Computed values

| compound | space group | case | theory | remark | result |
|---|---|---|---|---|---|
| tetragonal AgMg2GaS4 | I-42m, no. 121 | - | AMSET without the carriers' screening of phonons (r2SCAN's bands fitted to HSE06's, with spin-orbit coupling) | - | μh (AMSET, 600 K) 1 cm²/Vs; AMSET power factor S²σ at optimal hole doping at 600 K 5.0 μW/(cm K²); Seebeck coefficient calculated with AMSET at 600 K and a hole concentration of 10¹⁹ cm⁻³ 608 uV/K; maximum p-type thermoelectric figure of merit at 600 K (assumed κL) 0.27; second-best-axis μp at 600 K computed with AMSET 1 cm²/Vs; polar optical phonon scattering rate of holes in the pure crystal at 600 K 470.9 per ps |
| triclinic Zr7N8 | P-1, no. 2 | - | r2SCAN+rVV10, for the best-conducting or the mean polarisation | - | ħω_p of the lowest plasmon (most conductive polarisation or polarisation average) 2.36 eV |
| Li4ZnTeO6 | C2 | - | DFT (r2SCAN) | - | density 4.72 g/cm³; signed distance to the hull of all other phases (positive above) -10 meV per atom; E_coh per atom 4.13 eV atom⁻¹ |
| Ni2SbTe | P-6m2 | - | DFT (PBEsol) | - | volume per atom 17.3 Å³/atom |
| rhombohedral CuSbS3 | R-3, no. 148 | - | r2SCAN+rVV10 | - | elastic shear modulus 23 GPa; elastic modulus (E) 58 GPa |
| rhombohedral GdH2Cl | R-3m, no. 166 | - | Boltzmann equation in r2SCAN+rVV10 | - | wave-like tunneling fraction of the lattice thermal conductivity at 300 K from the Boltzmann transport equation with r2SCAN 0.64 %; ⟨Γ/ω⟩ (phonon BTE, r2SCAN, 300 K) 1.27 % |
| monoclinic Li2BeSiS4 | Pc, no. 7 | temperature: 300 | Boltzmann equation in PET-MAD, on a structure that the potential relaxed and DFT didn't | - | wave-like tunneling fraction of κL at 300 K from the Boltzmann transport equation with a machine learning potential 1.26 %; proportion of heat-carrying phonon scattering due to 4-phonon interactions at 300 K (Peierls-Boltzmann equation, machine-learning force field) 8.7 %; MLIP-BTE mean free path Λ50 at 50% thermal conductivity accumulation at 300 K 127.0 nm; lattice thermal conductivity along the a axis at 300 K from the Boltzmann transport equation with a machine learning interatomic potential 12.60 W m⁻¹ K⁻¹; phononic thermal conductivity κph parallel to the crystallographic b axis at 300 K from the BTE with a machine learning potential (MLP) 12.93 W m⁻¹ K⁻¹; lattice thermal conductivity κL in the c direction at 300 K from the phonon BTE with a machine learning interatomic potential 12.80 W m⁻¹ K⁻¹ |
| monoclinic Ca2PtIrO6 | C2/m, no. 12 | - | DFT (r2SCAN) | - | volume per atom 11.4 Å³/atom |
| rhombohedral Ta6C3N | R3, no. 146 | - | DFT (r2SCAN) | - | density 14.91 g/cm³; signed distance to the hull of all other phases (positive above) 74 meV per atom; E_coh per atom 8.30 eV atom⁻¹; density of states at the Fermi energy 0.45 per eV per atom |
| tetragonal SmPdSb2 | P4/nmm, no. 129 | - | DFT (r2SCAN) | 4f levels left out | theoretical E_gap 0.00 eV |
| tetragonal SmZrSn | I4/mmm, no. 139 | - | DFT (r2SCAN) | - | elastic shear modulus 40 GPa; elastic modulus (E) 101 GPa |
| Mg2GeSiN4 | Pc | temperature: 300 | DFT (r2SCAN) | - | maximum directional lattice thermal conductivity at 300 K from the Boltzmann transport equation with r2SCAN 58.82 W m⁻¹ K⁻¹; Tr(κL)/3 of the isotopically pure material at 300 K (BTE, r2SCAN functional) 59.68 W m⁻¹ K⁻¹; four-phonon contribution to the total scattering rate of heat-carrying phonons at 300 K (BTE, r2SCAN) 1.8 %; thermal-conductivity-weighted median phonon mean free path at 300 K from r2SCAN BTE calculations 275.9 nm; a-axis lattice thermal conductivity at 300 K (r2SCAN, phonon BTE) 57.57 W m⁻¹ K⁻¹; lattice thermal conductivity along the b axis at 300 K (BTE, r2SCAN) 52.38 W m⁻¹ K⁻¹ |
| trirutile copper(II) tantalate | - | - | DFT (r2SCAN) | - | maximum local magnetic moment 0.72 μB; volume magnetization μ0M 0.00 T; energy by which FM order is favored over the best competing order -16 meV per magnetic atom |
| tetragonal CaMgSn2As4 | I-4, no. 82 | - | r2SCAN+rVV10 | - | volume per atom 29.4 Å³/atom |
| CdSnAsP | I212121 | gap: HSE06, wavelength: 589, thickness: 500 | an independent-particle absorption spectrum with spin-orbit coupling (r2SCAN, with HSE06's shift) | - | theoretical SOC-included offset of the absorption edge above Eg 0.00 eV; refractive index at 589 nm including spin-orbit coupling 4.09; optical birefringence at λ = 589 nm with spin-orbit interaction 0.084 |
| monoclinic dibarium magnesium disilicate | - | - | r2SCAN+rVV10 | - | volume per atom 14.7 Å³/atom |
| orthorhombic Y2FeSbO7 | Imma, no. 74 | temperature: 300 | Boltzmann equation in the hybrid HSE06 | - | average fractional linewidth Γ/ω at T = 300 K from the HSE06 phonon BTE 6.78 %; coherence fraction κC/κL at 300 K (HSE06, BTE) 33.39 % |
| Ni4Ga3Ge | R3 | - | DFT (r2SCAN) | - | density 8.73 g/cm³; signed distance to the hull of all other phases (positive above) 12 meV per atom; E_coh per atom 4.23 eV atom⁻¹; density of states at the Fermi energy 0.24 per eV per atom |
| Ba8Pt3P | R-3m | - | r2SCAN+rVV10 | - | K0 16 GPa |
| tetragonal Ti2Al3 | P4/m, no. 83 | - | DFT (r2SCAN) | - | λ⟨ω²⟩ (r2SCAN, with any SOC correction) 246 meV²; r2SCAN logarithmically averaged phonon energy ħω_log, with the spin-orbit coupling correction if any 26.8 meV |
| CrVMoO7 | P-1 | - | Boltzmann equation in r2SCAN+U | without scattering by spins | lattice thermal conductivity anisotropy κ_max/κ_min at 300 K (r2SCAN+U, BTE) 1.50; lattice thermal conductivity along the least conductive direction at 300 K (BTE, r2SCAN+U) 1.97 W m⁻¹ K⁻¹; r2SCAN+U BTE lattice thermal conductivity κ_lat at 300 K, averaged over x, y and z 2.37 W m⁻¹ K⁻¹; average κ_lat (r2SCAN+U, 300 K, grain size 20 nm) 1.72 W m⁻¹ K⁻¹ |
| ε-titanium(II) oxide | - | - | DFT (r2SCAN) | - | K0 234 GPa |
| monoclinic Cs4RuO5 | C2, no. 5 | (110)-oriented surface | DFT (r2SCAN) | - | surface energy per unit area 0.20 J m⁻² |
| CaLaAlO4 | I4mm | - | r2SCAN with the gap of HSE06, with independent particles | - | largest principal refractive index in the long-wavelength limit 1.95; oscillator energy in the single-oscillator model of refractive index dispersion 10.7 eV |